Q: What does r2SCAN meta-GGA give for trigonal GeSn2 [P-3m1] (at 1.5 GPa)?
A: The volume is 30.2 Å³ per atom.

Task: estimate the r2SCAN meta-GGA result for monoclinic ordered AlP0.75As0.25 [Cm] (remark: doubtful).
Answer: mean electron effective mass 0.32 electron masses

Task: estimate the GGA-PBE result for monoclinic ordered Sn0.375Si0.625 [Cm] (-3.6% strain applied along the [100] axis).
Answer: calculated band gap 0.00 eV

Task: estimate the SevenNet-l3i5 (machine-learned potential) result for SnZrSe3 [R3m].
Answer: elastic constant C44 6.58 GPa, Poisson's ratio (Hill average) 0.399, longitudinal speed of sound in a polycrystal 3.555 km/s, transverse speed of sound in a polycrystal 1.457 km/s and elastic Debye temperature 156.6 K

Task: estimate the GGA-PBEsol result for tetragonal Cs2PbSnI6 [P4/m] ((001) plane strained biaxially by -1%).
Answer: volume 45.6 Å³ per atom

Q: What does r2SCAN meta-GGA give for orthorhombic RuB2 (-2.4% strain applied along the [100] axis) (remark: without LO-TO splitting)?
A: The highest zone-center phonon frequency is 851 cm⁻¹.

Q: What does PET-OMat-S (machine-learned potential) give for hexagonal AgCo [P-6m2]?
A: The bulk modulus is 125 GPa.

Task: estimate the PET-MAD-S 1.6+D3(BJ) (machine-learned potential) result for monoclinic ordered In0.6Ga0.2Al0.2Sb [Cm].
Answer: elastic Debye temperature 215.7 K